| Formula | Space group | Case | Functional | Remark | Result |
|---|---|---|---|---|---|
| Mo (bcc) sigma-5 (210)[001] symmetric tilt boundary containing As | - | one solute atom per 0.89 nm² | RPBE | the same calculation in r2SCAN missed its lab check | segregation energy from a substitutional site in bulk Mo (negative if bound) (most stable site) -1.48 eV |
| 1.6 O atoms nm⁻² on initially bare Si0.5Ge0.5(100) with p(2×2) buckled dimers | - | 1.23 nm² cell | RPBE//r2SCAN+rVV10 | a rebuilt layer, which a real surface needn't reach; one random arrangement of the alloy; r2SCAN+rVV10 missed its lab check on level shifts | shift of the vacuum level from the unmodified surface (against the potential deep in the slab) 0.16 eV |
| aqueous cleavage of the Si-Ge bond of Si(OH)-Ge at a corner of a ten-atom cage cut from silicon and capped with H, as on a (111) face, with Si elsewhere (a cluster model of SiGe) by F⁻ | - | 3 further explicit waters, etchant at 1 mol/L, associative path | LC-ωPBE-D3(BJ)/SMD//B3LYP-D4 | this method missed its lab check; ωB97M-V's barriers for Ge and SiGe are far above those from measured etch rates | Gibbs energy barrier at 25 °C (largest rise from the reactants or any minimum reached first) 80.0 kJ/mol; log10 of the Eyring rate per bond in s⁻¹ (25 °C, 1 mol/L of etchant) -1.2 |
| second transition state in the aqueous cleavage of the Si-C bond of SiF3-CH2SiH3 (a cluster model of SiC or SiCO) by F⁻ with NH4⁺ | - | 3 further explicit waters, etchant at 1 mol/L, its parts already together, associative path; at this point: Si-C breaks and H transfer | B3LYP-D4/C-PCM | - | Si-C distance (bond to the leaving group) 2.166 Å; magnitude of the imaginary frequency 1483 cm-1 |
| tetragonal O3SrTi | - | Ni_{Ti}, charge -1, spin 1/2, about C1 symmetry, nucleus: Ni with 6 O at 1.90 to 2.06 Å, part of the defect and with the most spin | r2SCAN on HSE06 geometries | some of the distortion may be the host's own | net spin on the atom (in its Voronoi cell) 0.908 electrons |
| monoclinic HfO2 | P21/c | Ti_{Hf}-Ba_{Hf} pair, charge -3, spin 1/2, about C1 symmetry, nucleus: Hf with 7 O at 2.01 to 2.26 Å, 3.84 Å from the atom with the most spin | PBEsol on HSE06 geometries | - | net spin on the atom (in its Voronoi cell) 0.008 electrons |
| Ga-Zn-O in the amorphous phase (Ga:Zn at. ratio 1:1) | - | 11 non-hydroxyl O atoms (those within 4 Å of the defect) at interstitial H (charge -1; as a hydroxyl; nearest metals Zn at 2.4 Å, Zn at 2.5 Å, Ga at 2.6 Å, Zn at 2.7 Å and Ga at 2.9 Å) | r²SCAN | not checked against measurements; a learned potential made the glass; metals trap two of the electrons; without the cell's charged background, about 0.2 eV higher per unit of positive charge | mean initial-state O 1s binding-energy shift (relative to the same atoms without the defect) -0.06 eV |
| pristine p(2×2)-reconstructed Ge(100) with buckled dimers | - | O atom (bonded to C; one of 2 alike) of intact adsorbed CoCp(CO)2, coverage 0.78 per nm² | r2SCAN on r2SCAN+rVV10 geometries | - | Bader charge of O (ground state) -1.14 e |